PBEsol run on monoclinic (P21/c) ZrO2 with Gd on 6.25% of the cation sites and compensating vacancies on 1.56% of the O sites, clamped to the polar phase's (001) plane at -2% biaxial strain, in its own lowest orientation, one quasi-random Zr30Gd2O63 cell (remark: not checked against measurements) finished: energy relative to the polar orthorhombic Pca2_1 film = -22.4 meV per formula unit
LDA run on tetragonal P42/nmc HfO2 with Ce substituting 6.25% of the cations, -3% biaxial strain relative to the polar phase's (111) plane, lowest-energy orientation for this phase, one Hf30Ce2O64 SQS cell (remark: the same calculation in r2SCAN+rVV10 missed its lab check; the tetragonal cell is distorted, and is tetragonal only on average) finished: energy relative to the polar orthorhombic Pca2_1 film = -33.3 meV per formula unit
LDA run on Gd-doped, O-deficient tetragonal Hf0.5Zr0.5O2 (P42/nmc) with Gd on 6.25% of cation sites and compensating vacancies on 1.56% of O sites, +1% biaxial strain relative to the polar phase's (001) plane, lowest-energy orientation for this phase, one Hf15Zr15Gd2O63 SQS cell (remark: the same calculation in r2SCAN+rVV10 missed its lab check; the tetragonal cell is distorted, and is tetragonal only on average) finished: energy relative to the polar orthorhombic Pca2_1 film = 23.7 meV per formula unit
HSE06 on r2SCAN+rVV10 geometries run on antipolar orthorhombic (Pbca) HfO2 doped with 3.12 cat.% Sr, charge-compensated by oxygen vacancies on 1.56% of the O sites, 0% biaxial strain relative to the polar phase's (111) plane, lowest-energy orientation for this phase, one Hf31SrO63 SQS cell (remark: not checked against measurements) finished: energy relative to the polar orthorhombic Pca2_1 film = -15.2 meV per formula unit
r2SCAN+rVV10 run on Sc-doped, O-deficient tetragonal ZrO2 (P42/nmc) with Sc on 6.25% of cation sites and compensating vacancies on 1.56% of O sites, -2% biaxial strain relative to the polar phase's (001) plane, lowest-energy orientation for this phase, one Zr30Sc2O63 SQS cell (remark: this method missed its lab check) finished: energy relative to the polar orthorhombic Pca2_1 film = -1.3 meV per formula unit
PBEsol run on antipolar orthorhombic Pbca Hf0.5Zr0.5O2 with a titanium cation fraction of 6.25%, 0% biaxial strain relative to the polar phase's (001) plane, lowest-energy orientation for this phase, one Hf15Zr15Ti2O64 SQS cell (remark: not checked against measurements) finished: energy relative to the polar orthorhombic Pca2_1 film = -10.2 meV per formula unit
r2SCAN+rVV10 run on orthorhombic antipolar polymorph of HfO2 with Pbca symmetry, +1% biaxial strain relative to the polar phase's (001) plane, lowest-energy orientation for this phase (remark: not checked against measurements) finished: energy relative to the polar orthorhombic Pca2_1 film = -22.5 meV per formula unit
r2SCAN run on Ca-doped polar orthorhombic ZrO2 (Pca2₁) with Ca on 3.12% of cation sites and charge-compensating vacancies on 1.56% of O sites, -1% biaxial strain relative to the polar phase's (111) plane, lowest-energy orientation for this phase, one Zr31CaO63 SQS cell (remark: not checked against measurements) finished: energy relative to the polar orthorhombic Pca2_1 film = 0.0 meV per formula unit